Calculated properties

1. gaseous MnCl(CO)5, name: pentacarbonylchloromanganese: ωB97X-D3(BJ) Hirshfeld charge q(Mn) -0.04 e, Hirshfeld charge q(Cl) -0.28 e, lowest CO ligand charge (Hirshfeld) 0.00 e, highest sum of the C and O Hirshfeld charges within one carbonyl ligand 0.08 e
2. gaseous MnF4⁺, triplet, cation of: manganese tetrafluoride: ωB97X-D3(BJ) Hirshfeld charge q(Mn) 0.93 e, Hirshfeld charge q(F) per atom 0.02 e, spin population (Hirshfeld) of the manganese atom 1.71, Hirshfeld ρ_s per F atom 0.07